r²SCAN+rVV10 run on bilayer of HfNbS4 (remark: this method failed a lab check: work of separation) finished: work of separation = 0.325 J/m²
r²SCAN+rVV10 run on Fm-3m NaCl (100) on Cmce BaSiN2 (010), lattice match 2 finished: work of separation = 0.385 J/m², shortest distance across = 2.61 Å, interface dipole = 1.27 eV
r²SCAN+rVV10 with HSE06 band edges run on P63/mmc BaAgP (11-20) covered by Fm-3m Rh (111), lattice match 2 (remark: this method failed a lab check: a barrier's change between two metals on one substrate) finished: electron barrier = 0.207 eV, hole barrier = 0.528 eV
r2SCAN meta-GGA run on orthorhombic Y-Al-Bi compound Y5Al2Bi2 [Cmce] finished: formation energy = -0.76 eV per atom
r²SCAN+rVV10 run on TaC (110) covered by Mo (110) finished: work of separation = 5.20 J/m², work of adhesion (at most twice the metal's surface energy) = 5.20 J/m², contact angle = 57.1 degrees, spacing = 1.97 Å
r2SCAN meta-GGA run on NiSi2 on CdZnTe2(001) finished: interface energy = 0.950 J/m²
r2SCAN meta-GGA run on hexagonal MoCoP2 (molybdenum cobalt phosphide) [P63/mmc] finished: formation energy = -0.62 eV per atom
r²SCAN+rVV10 run on I4/mmm XeF2 (101) on F-43m InP (110) finished: work of separation = 0.858 J/m², shortest distance across = 2.02 Å, interface dipole = 0.931 eV
r²SCAN with HSE06 band edges run on LaSi contact to Ge (110) finished: electron barrier = 0.594 eV, hole barrier = 0.0588 eV
r²SCAN+rVV10 with HSE06 band edges run on GaS/MoSi2N4 vdW heterojunction (remark: this method failed a lab check: barrier for holes) finished: hole barrier from the lower sheet into the upper = 0.838 eV
r²SCAN+rVV10 with HSE06 band edges run on P-3c1 Mg4Nb2O9 (0001) covered by I4/mmm Hf3Te2 (001) (remark: this method failed a lab check: a barrier's change between two metals on one substrate) finished: electron barrier = 3.06 eV, hole barrier = 2.19 eV
r²SCAN+rVV10 run on P4/mmm FeNi (101) on R-3 Y6WO12 (10-11) (remark: this method failed a lab check: work of separation) finished: work of separation = 1.76 J/m²
r2SCAN meta-GGA run on hexagonal Lu2Se (lutetium selenide) [P63/mmc] (remark: the crystal is unstable) finished: energy given off on taking up solid Mg = 0.16 eV per Mg atom
r2SCAN meta-GGA run on Sc3GeN2 [P63/mmc] finished: formation energy = -1.70 eV per atom
r²SCAN+rVV10 with HSE06 band edges run on P21/c ZnAs2 (010) covered by Fm-3m VH2 (111) (remark: this method failed a lab check: a barrier's change between two metals on one substrate) finished: electron barrier = -0.0111 eV, hole barrier = 0.891 eV
HSE06+SOC run on Al0.25In0.75As/AlSb0.875As0.125 heterojunction, coherently strained to (001)-oriented In0.875Ga0.125As finished: electron barrier from the first layer into the second = 0.960 eV, hole barrier from the first layer into the second = -0.316 eV, computed first layer's gap = 0.770 eV, computed second layer's gap = 1.41 eV
r2SCAN meta-GGA run on orthorhombic ZrFe4Si2 (zirconium iron silicide) [Pnnm] finished: smallest cell that fits Si(111) within 2% = 205 Å², strain at the best simple match to Si(111) = 3.7 %
r²SCAN+rVV10 run on F-43m SiC (110) on Fd-3m Si (110) finished: work of separation = 3.34 J/m², shortest distance across = 1.88 Å, interface dipole = -0.104 eV
r²SCAN+rVV10 run on I4/mcm W5Si3 (110) on P-4m2 AlInAs2 (100) [zincblende (110)] finished: shortest distance across = 2.39 Å, interface dipole = 0.287 eV
r²SCAN+rVV10 run on P6222 NbGe2(10-10) on Pm-3m PbTiO3(110) finished: shortest distance across = 2.01 Å
r²SCAN+rVV10 with HSE06 band edges run on Pnnm OsSb2 (110)/P21/m ZrS3 (001) stack finished: valence offset (film less substrate) = 0.857 eV, conduction offset (film less substrate) = -0.224 eV
r²SCAN+rVV10 run on Fm-3m LaBi (100) on P42/m PdS (100) (remark: this method failed a lab check: work of separation) finished: work of separation = 2.00 J/m²
r²SCAN+rVV10 run on Fm-3m Pt (100) on I4/mmm BaO2 (110), lattice match 3 (remark: this method failed a lab check: work of separation) finished: work of separation = 1.18 J/m²
r²SCAN+rVV10 with HSE06 band edges run on P63/mmc BaNiO3 (10-10)/R-3 MgPdF6 (0001) stack finished: valence offset (film less substrate) = 2.16 eV, conduction offset (film less substrate) = 1.12 eV